tetragonal Cs₂BaCl₂Br₂ (I4/mmm, no. 139) was studied in LDA (remark: doubtful), where its reciprocal of the direction-averaged inverse hole effective mass equals 3.176 m₀.

orthorhombic ZrSi₂CGe₂ (Imm2, no. 44) was studied in HSE06, where its formation energy equals 0.12 eV atom⁻¹.

Within r²SCAN, tetragonal HfTiZnCu (P4mm, no. 99) is found to have a product of resistivity and electron mean free path in the ab plane of 14.94 10⁻¹⁶ Ω m² and a ρλ along the c-axis of 41.89 10⁻¹⁶ Ω m².

Within PBEsol, monoclinic Cd₂BrCl₅ (C2, no. 5) is found to have a volumetric mass density of 2.996 g/cc, an average nearest-neighbor distance of 2.436 angstrom, a cell length a of 11.78 angstrom, a b-axis lattice constant of 6.103 angstrom, a length of lattice vector c of 8.809 angstrom and a lattice parameter β (conventional cell) of 122.5 degrees.

Within PET-OMat-S (machine-learned potential), tetragonal LaRu₂Si₂N (I4/mmm, no. 139) (remark: without LO-TO splitting) is found to have a maximum zone-center phonon frequency (no LO-TO splitting) of 959 cm^-1.

Within LDA, Na3Ag3Sb2 (R-3m) is found to have a computed electronic band gap of 0.21 eV.

Within PBEsol, trigonal Be₂PbS₃ (P3̄m1, no. 164) is found to have a minimum optical phonon frequency ω_min at the Γ point (imaginary modes negative) of -202.3 cm^-1.

Within PBEsol, rhombohedral GaAlSb₂ (R3m, no. 160) (biaxially strained by +1.2% in the (0001) plane) is found to have a cell volume per atom of 29.3 Å³/atom.

tetragonal FePt₂In (P4/mmm, no. 123) was studied in HISS (remark: not the ground state), where its net spin moment equals 0.92 μB/atom.

As measured, unstrained CdS (P63mc) has a thermal conductivity of 0.2 W/(cm K) (300 K). zinc-blende CdS (F-43m) (-0.5% biaxial strain in the (110) plane) was studied in PET-OMat-S (machine-learned potential), where its average lattice thermal conductivity at 300 K equals 17.63 W m-1 K-1 and its average lattice thermal conductivity of the isotopically pure crystal at 300 K equals 18.57 W m-1 K-1.

Within r²SCAN+D3(BJ), Sc2TiInO (P4/mmm) is found to have a DOS within ~0.2 eV of EF of 0.662 states/eV per atom, a degree of spin polarisation around EF of 6.23 % and a largest atomic spin magnetic moment of 0.729 μ_B.

Within PBEsol, ScBiSbInO6 (R3) (at 2 GPa) is found to have an εs of 26.6.